At the DD-PBE0 on HSE06 geometries level, Zr on Hf's site in monoclinic HfO2 (P21/c) (charge -1, spin 1/2, about C1 symmetry, nucleus: Hf with 7 O at 2.06 to 2.25 Å, 3.41 Å from the atom with the most spin) (remark: hardly checked against measurements for such a metal; the orbital term is left out, and may be large; the isotropic part lacks core polarization) shows an isotropic ¹⁷⁷Hf hyperfine coupling a of 13.2 MHz and an axial ¹⁷⁷Hf hyperfine coupling b (A∥ = a + 2b) of -0.73 MHz.